{"compound": "VIr2Zn2", "space_group": "Cmmm", "method": "r2SCAN", "number of electrons in occupied 3d states per V atom": 3.8, "normalized first moment of the occupied V 3d projected density of states about E_F [eV]": -2.61, "number of electrons in occupied 5d states per Ir atom": 8.1, "normalized first moment of the occupied Ir 5d projected density of states about E_F [eV]": -3.20, "number of electrons in occupied 3d states per Zn atom": 10, "normalized first moment of the occupied Zn 3d projected density of states about E_F [eV]": -7.31}
{"compound": "Ta2NiS5", "space_group": "Cmcm", "method": "r²SCAN+rVV10", "number of electrons in occupied 3d states per Ni atom": 8.7, "normalized first moment of the occupied Ni 3d projected density of states about E_F [eV]": -2.38, "number of electrons in occupied 5d states per Ta atom": 3.7, "number of electrons in occupied 3p states per S atom": 4.5, "normalized first moment of the occupied S 3p projected density of states about E_F [eV]": -3.88}
{"compound": "KPtPaTe3", "space_group": "Cmcm", "method": "r²SCAN+rVV10", "number of electrons in occupied 3p states per K atom": 6.0, "barycentre of the filled part of the K 3p band referenced to the valence band edge E_v [eV]": -14.78, "number of electrons in occupied 5d states per Pt atom": 9.1, "barycentre of the filled part of the Pt 5d band referenced to the valence band edge E_v [eV]": -3.06, "number of electrons in occupied 6d states per Pa atom": 3.0, "number of electrons in occupied 5f states per Pa atom": 1.7}
{"compound": "V5B2As", "space_group": "I4/mcm", "method": "r2SCAN", "number of electrons in occupied 3d states per V atom": 4.0, "normalized first moment of the occupied V 3d projected density of states about E_F [eV]": -2.20, "number of electrons in occupied 2p states per B atom": 2.7, "normalized first moment of the occupied B 2p projected density of states about E_F [eV]": -3.82, "number of electrons in occupied 4s states per As atom": 1.5, "normalized first moment of the occupied As 4s projected density of states about E_F [eV]": -12.97}
{"compound": "ScCo6Ga5", "space_group": "Cmmm", "method": "r2SCAN", "number of electrons in occupied 3d states per Sc atom": 2.1, "normalized first moment of the occupied Sc 3d projected density of states about E_F [eV]": -2.44, "number of electrons in occupied 3d states per Co atom": 8.0, "normalized first moment of the occupied Co 3d projected density of states about E_F [eV]": -1.75, "number of electrons in occupied 4s states per Ga atom": 1.1, "normalized first moment of the occupied Ga 4s projected density of states about E_F [eV]": -7.47}
{"compound": "Ba4PdAu2", "space_group": "C2/m", "method": "r2SCAN", "number of electrons in occupied 5p states per Ba atom": 6.0, "normalized first moment of the occupied Ba 5p projected density of states about E_F [eV]": -14.31, "number of electrons in occupied 4d states per Pd atom": 9.7, "normalized first moment of the occupied Pd 4d projected density of states about E_F [eV]": -2.66, "number of electrons in occupied 5d states per Au atom": 9.9, "normalized first moment of the occupied Au 5d projected density of states about E_F [eV]": -4.74}
{"compound": "Cs2RbAuF6", "space_group": "Fm-3m", "method": "r2SCAN", "number of electrons in occupied 5p states per Cs atom": 6.0, "barycentre of the filled part of the Cs 5p band referenced to the valence band edge E_v [eV]": -6.85, "number of electrons in occupied 4p states per Rb atom": 5.9, "barycentre of the filled part of the Rb 4p band referenced to the valence band edge E_v [eV]": -8.79, "number of electrons in occupied 5d states per Au atom": 8.7, "barycentre of the filled part of the Au 5d band referenced to the valence band edge E_v [eV]": -3.52}
{"compound": "Y2O(CN2)2", "space_group": "C2/c", "method": "r2SCAN", "number of electrons in occupied 4d states per Y atom": 1.2, "barycentre of the filled part of the Y 4d band referenced to the valence band edge E_v [eV]": -3.19, "number of electrons in occupied 2p states per C atom": 1.9, "barycentre of the filled part of the C 2p band referenced to the valence band edge E_v [eV]": -5.03, "number of electrons in occupied 2p states per O atom": 4.9, "barycentre of the filled part of the O 2p band referenced to the valence band edge E_v [eV]": -2.08}
{"compound": "beta-NiAl", "method": "r2SCAN", "number of electrons in occupied 3d states per Ni atom": 9.0, "normalized first moment of the occupied Ni 3d projected density of states about E_F [eV]": -2.41, "number of electrons in occupied 3p states per Al atom": 2.4, "normalized first moment of the occupied Al 3p projected density of states about E_F [eV]": -4.59}
{"compound": "Ba4SnTe5", "space_group": "I4", "method": "r²SCAN+rVV10", "number of electrons in occupied 5p states per Ba atom": 6.0, "barycentre of the filled part of the Ba 5p band referenced to the valence band edge E_v [eV]": -12.68, "number of electrons in occupied 5s states per Sn atom": 1.9, "barycentre of the filled part of the Sn 5s band referenced to the valence band edge E_v [eV]": -5.26, "number of electrons in occupied 5p states per Sn atom": 1.9, "number of electrons in occupied 5s states per Te atom": 1.8}
{"compound": "ordered Mg0.25Hg0.5Cd0.25S", "space_group": "I-42m", "method": "r²SCAN+rVV10", "number of electrons in occupied 5d states per Hg atom": 10, "barycentre of the filled part of the Hg 5d band referenced to the valence band edge E_v [eV]": -6.09, "number of electrons in occupied 4d states per Cd atom": 10, "barycentre of the filled part of the Cd 4d band referenced to the valence band edge E_v [eV]": -7.69, "number of electrons in occupied 3p states per S atom": 5.2, "barycentre of the filled part of the S 3p band referenced to the valence band edge E_v [eV]": -2.18}
{"compound": "Y2RhIrGa2", "space_group": "Pmc2_1", "method": "r2SCAN", "number of electrons in occupied 4s states per Ga atom": 1.2, "normalized first moment of the occupied Ga 4s projected density of states about E_F [eV]": -6.92, "number of electrons in occupied 4p states per Ga atom": 2.2, "normalized first moment of the occupied Ga 4p projected density of states about E_F [eV]": -2.78}
{"compound": "C14H14Cl2CuN2O", "space_group": "P2_1", "method": "r²SCAN+rVV10", "number of electrons in occupied 2p states per N atom": 3.6, "barycentre of the filled part of the N 2p band referenced to the valence band edge E_v [eV]": -4.90, "number of electrons in occupied 1s states per H atom": 0.6, "barycentre of the filled part of the H 1s band referenced to the valence band edge E_v [eV]": -5.75, "number of electrons in occupied 3d states per Cu atom": 9.3, "barycentre of the filled part of the Cu 3d band referenced to the valence band edge E_v [eV]": -2.07}
{"compound": "Pt5ZnTe", "space_group": "P4/mmm", "method": "r2SCAN", "number of electrons in occupied 5d states per Pt atom": 9.1, "normalized first moment of the occupied Pt 5d projected density of states about E_F [eV]": -3.48, "number of electrons in occupied 3d states per Zn atom": 10, "normalized first moment of the occupied Zn 3d projected density of states about E_F [eV]": -7.33, "number of electrons in occupied 5s states per Te atom": 1.7, "normalized first moment of the occupied Te 5s projected density of states about E_F [eV]": -13.42}
{"compound": "Pd4Cu3Te", "space_group": "Fmmm", "method": "r2SCAN", "number of electrons in occupied 5p states per Te atom": 4.0, "normalized first moment of the occupied Te 5p projected density of states about E_F [eV]": -5.64}
{"compound": "Y6Ir2AuTe3", "space_group": "C2/m", "method": "r²SCAN+rVV10", "number of electrons in occupied 4d states per Y atom": 2.0, "normalized first moment of the occupied Y 4d projected density of states about E_F [eV]": -2.72, "number of electrons in occupied 5d states per Ir atom": 8.2, "normalized first moment of the occupied Ir 5d projected density of states about E_F [eV]": -2.54, "number of electrons in occupied 5d states per Au atom": 9.6, "normalized first moment of the occupied Au 5d projected density of states about E_F [eV]": -5.28}
{"compound": "ordered La3IrSe0.5S1.5", "space_group": "C2/m", "method": "r²SCAN+rVV10", "number of electrons in occupied 4p states per Se atom": 4.5, "normalized first moment of the occupied Se 4p projected density of states about E_F [eV]": -4.14, "number of electrons in occupied 3p states per S atom": 4.6, "normalized first moment of the occupied S 3p projected density of states about E_F [eV]": -4.21}
{"compound": "CsRbGa2H8", "space_group": "R-3m", "method": "r2SCAN", "number of electrons in occupied 5p states per Cs atom": 6.0, "barycentre of the filled part of the Cs 5p band referenced to the valence band edge E_v [eV]": -6.33, "number of electrons in occupied 4p states per Rb atom": 6.0, "barycentre of the filled part of the Rb 4p band referenced to the valence band edge E_v [eV]": -9.08, "number of electrons in occupied 4s states per Ga atom": 0.9, "barycentre of the filled part of the Ga 4s band referenced to the valence band edge E_v [eV]": -5.05}
{"compound": "CsRb2LaBr6", "space_group": "P2_1/c", "method": "r²SCAN+rVV10", "number of electrons in occupied 5p states per Cs atom": 6.0, "barycentre of the filled part of the Cs 5p band referenced to the valence band edge E_v [eV]": -6.37, "number of electrons in occupied 4p states per Rb atom": 6.0, "barycentre of the filled part of the Rb 4p band referenced to the valence band edge E_v [eV]": -8.95, "number of electrons in occupied 5d states per La atom": 1.6, "number of electrons in occupied 4f states per La atom": 0.2}
{"compound": "Ni4Au2Ge7", "space_group": "C2/m", "method": "r2SCAN", "number of electrons in occupied 3d states per Ni atom": 8.9, "normalized first moment of the occupied Ni 3d projected density of states about E_F [eV]": -2.57, "number of electrons in occupied 5d states per Au atom": 9.6, "normalized first moment of the occupied Au 5d projected density of states about E_F [eV]": -5.05, "number of electrons in occupied 4s states per Ge atom": 1.5, "normalized first moment of the occupied Ge 4s projected density of states about E_F [eV]": -8.98}
{"compound": "C22H18Br4O4", "space_group": "C2/m", "method": "r²SCAN+rVV10", "number of electrons in occupied 4p states per Br atom": 4.9, "barycentre of the filled part of the Br 4p band referenced to the valence band edge E_v [eV]": -3.33}
{"compound": "Li5YO4", "space_group": "P2/m", "method": "r2SCAN", "number of electrons in occupied 4d states per Y atom": 1.3, "barycentre of the filled part of the Y 4d band referenced to the valence band edge E_v [eV]": -2.09, "number of electrons in occupied 2p states per O atom": 5.3, "barycentre of the filled part of the O 2p band referenced to the valence band edge E_v [eV]": -1.34}
{"compound": "Pd3AuBi6Sb2", "space_group": "R-3", "method": "r²SCAN+rVV10", "number of electrons in occupied 6p states per Bi atom": 3.1, "normalized first moment of the occupied Bi 6p projected density of states about E_F [eV]": -2.98, "number of electrons in occupied 5s states per Sb atom": 1.7, "normalized first moment of the occupied Sb 5s projected density of states about E_F [eV]": -9.29, "number of electrons in occupied 5p states per Sb atom": 3.3, "normalized first moment of the occupied Sb 5p projected density of states about E_F [eV]": -3.01}
{"compound": "CaRh", "space_group": "Cmcm", "method": "r2SCAN", "number of electrons in occupied 4d states per Rh atom": 8.7, "normalized first moment of the occupied Rh 4d projected density of states about E_F [eV]": -1.93}